DFT results

| Crystal | Space group | Method | Atomic volume [Å³ per atom] |
|---|---|---|---|
| La₄PTe₃ | C2/m | DFT-r2SCAN | 32.5 |
| IrCoGe4 | P4/mmm | DFT-PBEsol | 15.8 |
| Ca₄BiTe₂I | I4/mmm | r2SCAN+rVV10 | 32.9 |
| AlGa₃S₄F₄ | P3m1 | rVV10 | 19.6 |